Computed values

rhombohedral Ga₅NP₃As (112̄0) surface (R3m), 5.6 Å slab by GGA-PBEsol → VBM depth below vacuum 5.22 eV
tetragonal InAl₄P₅ (100) surface (I4̄), 4.4 Å slab by rMS-RPBEl → VBM depth below vacuum 5.65 eV
Ba4PBiO (I4mm), (100) surface, 10.2 Å film by HSE06 hybrid DFT → VBM depth below vacuum 2.16 eV
hexagonal FrScSe₂ (112̄0) surface (P6₃/mmc), 8.0 Å slab by r2SCAN meta-GGA → VBM depth below vacuum 4.22 eV